First-principles data

According to r2SCAN, the (112̄0) surface of ZrSc₂O in P6₃/mmc, #194 (6.3 Å thick) has a work function of 3.22 eV.
At the HSE06 level, Zr4FeGa in P4/mcc (remark: doubtful: it includes the strain energy of another functional's geometry) shows a formation energy of -0.08 eV per atom.
At the HSE06 level, the (100) surface of CrV₅ in Cmmm, #65 (6.2 Å thick) shows a work function of 4.85 eV.
According to PBEsol, the (110) surface of ZnAuPdSc in F4̄3m, #216 (9.0 Å thick) (remark: doubtful: the k-mesh, or the interpolation on it, may be too coarse) has a density of states within about 0.2 eV of the Fermi level of 0.499 states/eV per atom.